DFT results

Within GGA-PBEsol, monoclinic WMoO6 (P21/m) (m/n superlattice, m = 2, n = 2) is found to have a mean distance from W to its 6 nearest neighbours of 1.928 Å and a mean distance from Mo to its 6 nearest neighbours of 1.922 Å.